Computed values

barium-doped tetragonal Hf$_{0.5}$Zr$_{0.5}$O$_{2}$ (space group P42/nmc) with Ba on 3.12% of its cation sites and compensating vacancies on 1.56% of its O sites, clamped to the polar phase's (111) plane at -1% biaxial strain, in its own lowest orientation, one quasi-random Zr16Hf15BaO63 cell; r2SCAN+rVV10 (remark: the tetragonal cell is distorted, and is tetragonal only on average); mean Z* of Ba 2.79 e; mean Z* of Hf 5.25 e; mean Z* of Zr 5.39 e; mean Z* of O -2.66 e